DFT results

## Zn₀.₆₇Mg₀.₃₃O in the wurtzite structure with 2.08% of its O atoms removed without charge compensation, zero pressure, one Zn₃₂Mg₁₆O₄₇ SQS
HSE06 results
remark: not checked against measurements
electromechanical coupling kt²: 9.9 %

## wurtzite ZnO with 8.33% Cd on the cation sublattice, zero pressure, one Zn₄₄Cd₄O₄₈ SQS
PBEsol results
remark: not checked against measurements; the gap is narrow, which makes responses unsure
electromechanical coupling kt²: 7.4 %

## In-doped wurtzite AlN (25% of cations replaced), dopants in full columns along [0001], fully relaxed Al₃₆In₁₂N₄₈ supercell
r²SCAN results
remark: the same calculation in r2SCAN+rVV10 missed its lab check
electromechanical coupling kt²: 5.5 %

## wurtzite GaN with 41.7% Sc on the cation sublattice, (0001) film, ε_xx = ε_yy = +3%, single SQS cell (Ga₂₈Sc₂₀N₄₈)
r²SCAN results
remark: not checked against measurements
electromechanical coupling kt²: 32.1 %

## GaN (wurtzite), Mg content 8.33% and Si content 8.33% of cation sites, zero pressure, one Ga₄₀Mg₄Si₄N₄₈ SQS
r2SCAN+rVV10 results
remark: not checked against measurements
electromechanical coupling kt²: 1.8 %

## wurtzite Ga0.75Sc0.25N with Y on 2.08% of the cation sites, stress-free, one quasi-random Ga35Sc12YN48 cell
PBEsol results
remark: not checked against measurements
electromechanical coupling kt²: 7.7 %

## wurtzite AlN with 16.7% Y on the cation sublattice, (0001) film, ε_xx = ε_yy = +2%, single SQS cell (Al₄₀Y₈N₄₈)
r2SCAN+rVV10 results
remark: this method missed its lab check
electromechanical coupling kt²: 14.5 %

## wurtzite AlN with 8.33% Y on the cation sublattice, (0001) film, ε_xx = ε_yy = -3%, single SQS cell (Al₄₄Y₄N₄₈)
r²SCAN results
remark: the same calculation in r2SCAN+rVV10 missed its lab check
electromechanical coupling kt²: 3.4 %

## wurtzite ZnO with Mg on 50% of the cation sites, stress-free, one quasi-random Zn24Mg24O48 cell
LDA results
remark: not checked against measurements
electromechanical coupling kt²: 15.5 %

## wurtzite polymorph of ZnO, (0001)-oriented film, +2% biaxial strain
r²SCAN results
remark: not checked against measurements
electromechanical coupling kt²: 13.2 %

## zirconium-doped wurtzite GaN (18.8% of the cation sites) with 6.25% compensating cation vacancies, zero pressure, one Ga₃₆Zr₉N₄₈ SQS
r2SCAN+rVV10 results
remark: not checked against measurements
electromechanical coupling kt²: 0.9 %

## wurtzite AlN with Ca on 8.33% of the cation sites and Ti on 8.33% of the cation sites, (0001) film at -1% biaxial strain, one quasi-random Al40Ca4Ti4N48 cell
PBEsol results
remark: the same calculation in r2SCAN+rVV10 missed its lab check
electromechanical coupling kt²: 7.1 %

## AlN (wurtzite), Zn content 25% and Ti content 25% of cation sites, zero pressure, one Al₂₄Zn₁₂Ti₁₂N₄₈ SQS
LDA results
remark: the same calculation in r2SCAN+rVV10 missed its lab check
electromechanical coupling kt²: 9.1 %

## wurtzite ZnO with 8.33% Ca on the cation sublattice, (0001) film, ε_xx = ε_yy = +1%, single SQS cell (Zn₄₄Ca₄O₄₈)
r2SCAN+rVV10 results
remark: not checked against measurements
electromechanical coupling kt²: 16.1 %

## ZnO (wurtzite), Li content 25% and Ga content 25% of cation sites, zero pressure, one Zn₂₄Li₁₂Ga₁₂O₄₈ SQS
PBEsol results
remark: not checked against measurements
electromechanical coupling kt²: 8.8 %

## wurtzite AlN with Sc on 25% of the cation sites, with the dopants confined to every second basal plane, stress-free, Al36Sc12N48 cell
LDA results
remark: the same calculation in r2SCAN+rVV10 missed its lab check
electromechanical coupling kt²: 14.2 %

## zirconium-doped wurtzite AlN (6.25% of the cation sites) with 2.08% compensating cation vacancies, zero pressure, one Al₄₄Zr₃N₄₈ SQS
r2SCAN+rVV10 results
remark: this method missed its lab check
electromechanical coupling kt²: 11.7 %

## wurtzite GaN with P on 4.17% of the anion sites, stress-free, Ga48P2N46 cell
LDA results
remark: not checked against measurements
electromechanical coupling kt²: 1.5 %

## AlN (wurtzite), Zn content 4.17% and Ge content 4.17% of cation sites, zero pressure, one Al₄₄Zn₂Ge₂N₄₈ SQS
r2SCAN+rVV10 results
remark: this method missed its lab check
electromechanical coupling kt²: 6.1 %

## wurtzite GaN with 25% Er on the cation sublattice, zero pressure, one Ga₃₆Er₁₂N₄₈ SQS
r²SCAN results
remark: not checked against measurements
electromechanical coupling kt²: 7.1 %

## wurtzite Al₀.₈₃Sc₀.₁₇N with 50% Ga on the cation sublattice, zero pressure, one Ga₂₄Al₁₆Sc₈N₄₈ SQS
r²SCAN results
remark: the same calculation in r2SCAN+rVV10 missed its lab check
electromechanical coupling kt²: 5.6 %

## La-doped wurtzite AlN (16.7% of cations replaced), dopants in full columns along [0001], fully relaxed Al₄₀La₈N₄₈ supercell
PBEsol results
remark: the same calculation in r2SCAN+rVV10 missed its lab check
electromechanical coupling kt²: 2.6 %

## AlN (wurtzite), Be content 25% and Ti content 25% of cation sites, zero pressure, one Al₂₄Be₁₂Ti₁₂N₄₈ SQS
r²SCAN results
remark: the same calculation in r2SCAN+rVV10 missed its lab check; linear only in small strains
electromechanical coupling kt²: 13.7 %

## wurtzite AlN with Nd on 33.3% of the cation sites, stress-free, one quasi-random Al32Nd16N48 cell
r²SCAN results
remark: the same calculation in r2SCAN+rVV10 missed its lab check
electromechanical coupling kt²: 5.8 %

## wurtzite AlN with Be on 16.7% of the cation sites and Zr on 16.7% of the cation sites, stress-free, one quasi-random Al32Be8Zr8N48 cell
r²SCAN results
remark: the same calculation in r2SCAN+rVV10 missed its lab check
electromechanical coupling kt²: 13.0 %

## wurtzite AlN with 8.33% In on the cation sublattice, (0001) film, ε_xx = ε_yy = +3%, single SQS cell (Al₄₄In₄N₄₈)
r²SCAN results
remark: the same calculation in r2SCAN+rVV10 missed its lab check
electromechanical coupling kt²: 13.2 %

## wurtzite Ga0.75Sc0.25N with B on 16.7% of the cation sites, stress-free, one quasi-random Ga28Sc12B8N48 cell
LDA results
remark: not checked against measurements
electromechanical coupling kt²: 6.4 %

## wurtzite Al0.83Sc0.17N with Lu on 8.33% of the cation sites, stress-free, one quasi-random Al36Sc8Lu4N48 cell
r2SCAN+rVV10 results
remark: this method missed its lab check
electromechanical coupling kt²: 15.3 %

## wurtzite AlN with Zn on 8.33% of the cation sites and Ti on 8.33% of the cation sites, (0001) film at +2% biaxial strain, one quasi-random Al40Zn4Ti4N48 cell
r²SCAN results
remark: the same calculation in r2SCAN+rVV10 missed its lab check
electromechanical coupling kt²: 13.5 %

## AlN (wurtzite), Li content 8.33% and P content 8.33% of cation sites, zero pressure, one Al₄₀Li₄P₄N₄₈ SQS
r2SCAN+rVV10 results
remark: this method missed its lab check
electromechanical coupling kt²: 5.2 %

## wurtzite GaN with Ca on 25% of the cation sites and Zr on 25% of the cation sites, stress-free, one quasi-random Ga24Ca12Zr12N48 cell
HSE06 results
remark: not checked against measurements
electromechanical coupling kt²: 17.1 %

## titanium-doped wurtzite ZnO (2.08% of the cation sites) with 2.08% compensating cation vacancies, zero pressure, one Zn₄₆TiO₄₈ SQS
LDA results
remark: not checked against measurements
electromechanical coupling kt²: 7.3 %